DFT-r2SCAN predicts that a Zn atom (bonded to 5 O; to 4 O without the defect; 3.43 Å from the defect) at an O vacancy holding one H (charge -1; as H on metal; the missing O was bonded to 2 In and 2 Zn; nearest metals Zn at 1.6 Å, Zn at 2.2 Å, In at 2.3 Å, In at 2.6 Å and Zn at 3.1 Å) in amorphous InGaZnO4 (remark: such values missed their lab check; a learned potential made the glass; it may ionize in a larger cell; metals trap two of the electrons, and in HSE06 such forms are almost never as stable as charge +1; includes a lasting rearrangement of the glass) has a ⁶⁷Zn quadrupolar coupling constant C_Q of 24.2 MHz and an EFG tensor asymmetry of 0.34.